First-principles data

## trigonal Ge2 K2 O7 Pb2 (space group P$\bar{3}$, no. 147)
MACE-MPA-0 (machine-learned potential) results
c$_{44}$: 12.93 GPa
Poisson's ratio (Voigt–Reuss–Hill average): 0.287
longitudinal sound speed in the polycrystalline material: 3.533 km s⁻¹
isotropic aggregate V$_{S}$: 1.932 km s⁻¹
elastic Debye temperature θ$_{D}$: 241.0 K

## tetragonal C1 N3 Nb2 Ti2 (space group P4mm, no. 99), (110) facet, 6.5 Å film
N12 results
remark: doubtful: it includes the strain energy of another functional's geometry
surface energy γ: 1.4 J m-2